First-principles data

compound, system, functional, remark, bond length Ru-O [Å], shortest bond length Ru-Ru [Å], longest bond length Ru-Ru [Å], bond length Ru-S (to the adsorbate) [Å]
Ru(0001) slab with an ordered (2×2) overlayer of O adatoms in threefold hcp positions (¼ monolayer), "surface Ru atom (bonded to O and 9 Ru, and to S of the adsorbate; 1.1 Å below the adsorbate-free surface's top heavy atom; one of 2 alike) beside reacted SOCl2 (split into OS (on Ru) and 2 × Cl (on Ru)), 0.99 nm⁻² coverage", r²SCAN+rVV10, other products may be lower, 2.04, 2.60, 2.85, 2.29